Simulation summary

1. CoY2C in Immm: r2SCAN+rVV10 colour CIELAB (L*) 74, colour CIELAB (a*) -1, colour CIELAB (b*) 7, colour CIELAB (C*) 7
2. AgIr4Y5 in P4/mmm: r²SCAN colour CIELAB (L*) 76, colour CIELAB (a*) 11, colour CIELAB (b*) 19, colour CIELAB (C*) 22